Computed values

r2SCAN+rVV10 gives a supported In_3 cluster on SiC(0001) (4H polytype, one terminal H on every top Si site) (lowest in energy among the flat-lying isomers) a shortest In-In bond length in the cluster of 2.90 Å, a closest contact with a surface H atom of 2.97 Å, a cluster charge by Bader (QTAIM) partitioning of 0.09 e, a total Hirshfeld spin moment of the cluster of 2.8 μB and an E_adh, frozen free-cluster reference (positive = bound) of 0.39 eV.